First-principles data

amorphous Si3N4 with 4.3 NH2 and 4.3 NH per nm², reaction [CH3O3S]* + Ru(tmm)(CO)3 → [CH3O3S]Ru(tmm)(CO)2* + CO (Ru(tmm)(CO)3 = tricarbonyl(trimethylenemethane)ruthenium) at a full inhibitor layer of methanesulfonic acid (bound by MeSO3H + NH2* → CH3SO3* + NH3; 3.4 per nm²), 1.16 nm² cell, gas at 10 Pa by transition-state theory on rev-vdW-DF2//r2SCAN+rVV10 (remark: not checked against measurements; an unconfirmed saddle; its edge-sharing tetrahedra may be unusually reactive; one patch of a glass that a learned potential made; the slab has a lower form; with estimated vibrations) -> Arrhenius activation energy of the reaction from the adsorbed state (250 °C) 1.88 eV, log10 of the rate constant of the reaction from the adsorbed state in s⁻¹ (250 °C) -4.6, log10 of the reverse rate constant in s⁻¹ (250 °C) 9.8, log10 of the reaction probability per collision (250 °C) -18.0
SiOCH, modeled as methylated amorphous SiO2 with 2.8 Si-CH3 and 1.4 OH per nm², reaction [C4H9O3P]H* + RuO4 → [C4H9O3P]ORuO2(OH)* at a full inhibitor layer of butylphosphonic acid (bound by BuPO3H2 + OH* → PC4H10O3* + H2O; 0.7 per nm²), 1.45 nm² cell, gas at 10 Pa by transition-state theory on r2SCAN+rVV10 (remark: not checked against measurements; one patch of a glass that a learned potential made; the slab may have a lower form; with estimated vibrations) -> Arrhenius activation energy of the reaction from the adsorbed state (250 °C) 0.90 eV, log10 of the prefactor of the reaction from the adsorbed state in s⁻¹ (250 °C) 12.4, log10 of the rate constant of the reaction from the adsorbed state in s⁻¹ (250 °C) 3.7, log10 of the reverse rate constant in s⁻¹ (250 °C) -5.1, log10 of the reaction probability per collision (250 °C) -8.7
clean Ru(0001) surface, reaction Hf(MeCp)2Me(OMe) → C14H19HfO* + H* (by C-H scission; Hf(MeCp)2Me(OMe) = methoxo(methyl)bis(methylcyclopentadienyl)hafnium) at a full inhibitor layer of trimethoxy(propyl)silane (bound by Si(nPr)(OMe)3 → SiC6H15O3* + ½ H2; 1.9 per nm²), 1.57 nm² cell, gas at 10 Pa by transition-state theory on rev-vdW-DF2//r2SCAN+rVV10 (remark: not checked against measurements; with estimated vibrations) -> Arrhenius activation energy of the reaction from the adsorbed state (250 °C) 2.01 eV, log10 of the rate constant of the reaction from the adsorbed state in s⁻¹ (250 °C) -8.9, log10 of the reaction probability per collision (250 °C) -22.3
O-terminated TiN(111) with 1 ML O on the sites of the next N layer and H on 1/3 of the O atoms, reaction O-H* + SiMe3(NMe2) → O-SiMe3* + HNMe2 (SiMe3(NMe2) = (dimethylamino)trimethylsilane), 0.93 nm² cell, gas at 10 Pa by transition-state theory on r2SCAN+rVV10 (remark: this method missed its lab check on sticking probabilities; a higher saddle may lie on the way) -> Arrhenius activation energy of the reaction from the adsorbed state (250 °C) 1.56 eV, log10 of the prefactor of the reaction from the adsorbed state in s⁻¹ (250 °C) 9.9, log10 of the rate constant of the reaction from the adsorbed state in s⁻¹ (250 °C) -5.1, log10 of the reverse rate constant in s⁻¹ (250 °C) -2.7, log10 of the reaction probability per collision (250 °C) -12.4
clean W(110) surface, reaction [S]* + MoCl5 → Cl* + [S]MoCl4* at a full inhibitor layer of benzenethiol (bound by PhSH → C6H5* + S* + ½ H2; 2.0 per nm²), 1.48 nm² cell, gas at 10 Pa by transition-state theory on rev-vdW-DF2//r2SCAN+rVV10 (remark: not checked against measurements; from a constrained structure, not a true saddle; with estimated vibrations) -> Arrhenius activation energy of the reaction from the adsorbed state (400 °C) 0.83 eV, log10 of the rate constant of the reaction from the adsorbed state in s⁻¹ (400 °C) 7.0, log10 of the reverse rate constant in s⁻¹ (400 °C) 6.6, log10 of the forward rate per site in s⁻¹, ignoring the reverse reaction (400 °C) 4.1
amorphous HfO2 with 6.7 OH per nm², reaction O-H* + MoCl5 → O-MoCl4* + HCl at a full inhibitor layer of bis(dimethylamino)dimethylsilane (bound by SiMe2(NMe2)2 + H* → SiC4H12N* + C2H7N; 1.7 per nm²), 1.19 nm² cell, gas at 10 Pa by transition-state theory on optB88-vdW//r2SCAN+rVV10 (remark: not checked against measurements; from a constrained structure, not a true saddle; one patch of a glass that a learned potential made; with estimated vibrations) -> Arrhenius activation energy of the reaction from the adsorbed state (400 °C) 0.30 eV, log10 of the rate constant of the reaction from the adsorbed state in s⁻¹ (400 °C) 8.5, log10 of the reaction probability per collision (400 °C) -2.4
a-Al2O3 with a surface OH coverage of 7.2 per nm², reaction [C6H5N]H* + MoCp2H2 → [C6H5N]MoH(C5H5)2* + H2 (MoCp2H2 = bis(cyclopentadienyl)dihydridomolybdenum) at a full inhibitor layer of aniline (bound by aniline + OH* → C6H6N* + H2O; 4.5 per nm²), 1.11 nm² cell, gas at 10 Pa by transition-state theory on HSE06-D3(BJ)//r2SCAN+rVV10 (remark: not checked against measurements; from a constrained structure, not a true saddle; one patch of a glass that a learned potential made; the slab has a lower form; with estimated vibrations) -> Arrhenius activation energy of the reaction from the adsorbed state (250 °C) 6.52 eV, log10 of the rate constant of the reaction from the adsorbed state in s⁻¹ (250 °C) -50.6, log10 of the reaction probability per collision (250 °C) -63.4